Simulation summary

1. InGaZnO4 with an amorphous structure, Zn atom (bonded to 4 O; 3.75 Å from the defect) at an O vacancy holding one H (charge +1; as H on metal; the missing O was bonded to 1 In, 1 Ga and 1 Zn; nearest metals In at 1.9 Å, Ga at 2.3 Å, Zn at 2.4 Å, In at 2.8 Å and In at 3.4 Å): DFT (r2SCAN) (remark: such values missed their lab check; a learned potential made the glass) ⁶⁷Zn quadrupolar coupling constant C_Q 18.5 MHz, quadrupolar asymmetry parameter ηQ 0.29